DFT results

## Cs2Se3 (Cmc21)
HSE06@PBE results
calculated lowest direct band-gap energy E_dir: 1.533 eV

## Mg3Y2As4 (P-43m)
PBE results
average volume per atom: 29.4 Å^3/atom

## VWO5 (I4mm)
PBEsol results
electronic density of states at the Fermi level N(E_F): 0.323 states/eV per atom
largest local magnetic moment (spin contribution): 0.000 μ_B

## WCu (P4/nmm), on the lattice of TiCu
PBE results
DOS within ~0.2 eV of E_F: 0.669 states/eV per atom
avg. Fermi velocity v_F: 3.580 10⁵ m/s

## Sr2NiNbO6 (Fm-3m)
r2SCAN results
net magnetic moment μ: 0.10 μB per atom

## ordered W0.25Mo0.75S2 (Pmm2)
PBE+D3(BJ) results
incompressibility: 63 GPa

## YLuO3 (P3m1), P3m1 order with 50% unlike pairs
HSEsol results
remark: doubtful: it includes the strain energy of another functional's geometry
relative energy taking the P3m1 atomic ordering with 33% unlike-species pairs as zero: -0.897 meV atom⁻¹

## ZrTi3O8 (Immm)
rigid-ion Morse (force field) results
average volume per atom: 11.1 Å^3/atom

## TiNbCo4Al2 (P4/mmm)
PBE results
heat of formation: -0.53 eV per atom

## SnPt2Se6 (P-3m1)
optB88-vdW results
DOS within ~0.2 eV of E_F: 0.099 states/eV per atom

## ordered InSb0.5As0.5 (P-4m2)
PET-OMat-S (machine-learned potential) results
average volume per atom: 33.0 Å^3/atom

## Co2Au2In3Al3 (Pm), +2.4% biaxial strain in the (001) plane
MACE-MPA-0 (machine-learned potential) results
average volume per atom: 18.3 Å^3/atom